crystal & symmetry & method & result \\
\hline
Y4Sb3Se & Cmmm & r2SCAN+rVV10 & electric field gradient (EFG) V_zz at selenium nuclei 2.05 ×10²¹ V/m²; η_Q(Se) 0.06 \\
BiPdSnO6 & P-31c & r2SCAN & electric field gradient (EFG) V_zz at oxygen nuclei -13.1 ×10²¹ V/m²; η_Q(O) 0.65; magnitude of C_Q(O) 8.13 MHz; highest zero-field quadrupole resonance frequency of the O nuclei 2.28 MHz \\
RbBeF3 & P212121 & r2SCAN & electric field gradient (EFG) V_zz at rubidium nuclei 4.01 ×10²¹ V/m²; η_Q(Rb) 0.60; magnitude of C_Q(Rb) 12.9 MHz; highest zero-field quadrupole resonance frequency of the Rb nuclei 6.85 MHz; electric field gradient (EFG) V_zz at beryllium nuclei -0.38 ×10²¹ V/m²; η_Q(Be) 0.71 \\
Cu5Sn & C2/m & r2SCAN & electric field gradient (EFG) V_zz at tin nuclei -3.10 ×10²¹ V/m²; η_Q(Sn) 0.69 \\
K3(CO3)F & R-3c & r2SCAN & electric field gradient (EFG) V_zz at potassium nuclei 1.90 ×10²¹ V/m²; η_Q(K) 1; magnitude of C_Q(K) 2.77 MHz; highest zero-field quadrupole resonance frequency of the K nuclei 1.60 MHz; electric field gradient (EFG) V_zz at carbon nuclei 3.08 ×10²¹ V/m²; η_Q(C) 0.00 \\
CaLa7Sc8O24 & Pm & r2SCAN & electric field gradient (EFG) V_zz at calcium nuclei -2.90 ×10²¹ V/m²; η_Q(Ca) 0.07; magnitude of C_Q(Ca) 2.86 MHz; highest zero-field quadrupole resonance frequency of the Ca nuclei 0.612 MHz \\
C6H12CuN4OS2 & Cc & r2SCAN+rVV10 & electric field gradient (EFG) V_zz at copper nuclei -8.85 ×10²¹ V/m²; η_Q(Cu) 0.39; magnitude of C_Q(Cu) 47.1 MHz; highest zero-field quadrupole resonance frequency of the Cu nuclei 24.1 MHz; electric field gradient (EFG) V_zz at oxygen nuclei -17.3 ×10²¹ V/m²; η_Q(O) 0.81 \\
V2RhIr5 & Amm2 & r2SCAN & electric field gradient (EFG) V_zz at rhodium nuclei -2.98 ×10²¹ V/m²; η_Q(Rh) 0.45 \\
cubic perovskite SrPdH3 & - & r2SCAN & electric field gradient (EFG) V_zz at strontium nuclei 0.00 ×10²¹ V/m²; electric field gradient (EFG) V_zz at palladium nuclei 0.00 ×10²¹ V/m²; electric field gradient (EFG) V_zz at hydrogen nuclei 0.25 ×10²¹ V/m²; η_Q(H) 0.00; magnitude of C_Q(H) 0.017 MHz; highest zero-field quadrupole resonance frequency of the H nuclei 0.013 MHz \\
Na2CeHfSe4 & P2/m & r2SCAN+rVV10 & electric field gradient (EFG) V_zz at hafnium nuclei 4.97 ×10²¹ V/m²; η_Q(Hf) 0.97; magnitude of C_Q(Hf) 405 MHz; highest zero-field quadrupole resonance frequency of the Hf nuclei 78.0 MHz \\
Ti3Fe3Ge2Si & P-62m & r2SCAN & electric field gradient (EFG) V_zz at titanium nuclei -1.05 ×10²¹ V/m²; η_Q(Ti) 0.80; magnitude of C_Q(Ti) 6.27 MHz; highest zero-field quadrupole resonance frequency of the Ti nuclei 1.25 MHz; electric field gradient (EFG) V_zz at iron nuclei -1.35 ×10²¹ V/m²; η_Q(Fe) 0.81 \\
Zn4MnSe4S & Imm2 & r2SCAN & electric field gradient (EFG) V_zz at manganese nuclei 1.51 ×10²¹ V/m²; η_Q(Mn) 0.33; magnitude of C_Q(Mn) 12.0 MHz; highest zero-field quadrupole resonance frequency of the Mn nuclei 3.54 MHz; electric field gradient (EFG) V_zz at sulfur nuclei 2.67 ×10²¹ V/m²; η_Q(S) 0.51 \\